[r2SCAN+U shifted to the HSE06 gap] Cd2 Na3 O6 U1 (C2/m): direct absorption edge (α = 1 μm⁻¹) = 4.65 eV, calculated onset–gap separation (E_onset − E_gap) = 1.69 eV, direct absorption edge (α = 10 μm⁻¹) = 5.17 eV, α_direct at λ = 589 nm = 0.00 per μm, ideal PCE at 0.5 μm absorber thickness (direct transitions only) = 0.0 %
[r2SCAN+rVV10 shifted to the HSE06 gap] C16H28O2S2Si4 (P-1): direct absorption edge (α = 1 μm⁻¹) = 4.90 eV, calculated onset–gap separation (E_onset − E_gap) = 0.15 eV, direct absorption edge (α = 10 μm⁻¹) = 4.95 eV, α_direct at λ = 589 nm = 0.00 per μm, ideal PCE at 0.5 μm absorber thickness (direct transitions only) = 0.0 %
[r2SCAN shifted to the HSE06 gap] Ba2GdNbO6 (barium gadolinium niobate) (I4/m): direct absorption edge (α = 1 μm⁻¹) = 4.60 eV, calculated onset–gap separation (E_onset − E_gap) = 0.05 eV, direct absorption edge (α = 10 μm⁻¹) = 5.21 eV, α_direct at λ = 589 nm = 0.00 per μm, ideal PCE at 0.5 μm absorber thickness (direct transitions only) = 0.0 %
[r2SCAN shifted to the HSE06 gap] La1 O11 Ta3 Ti1 (C2): direct absorption edge (α = 1 μm⁻¹) = 4.67 eV, calculated onset–gap separation (E_onset − E_gap) = 0.10 eV, direct absorption edge (α = 10 μm⁻¹) = 4.90 eV, α_direct at λ = 589 nm = 0.00 per μm, ideal PCE at 0.5 μm absorber thickness (direct transitions only) = 0.0 %